Au32SeS15 in #215 by B3LYP → formation energy per atom -0.27 eV/atom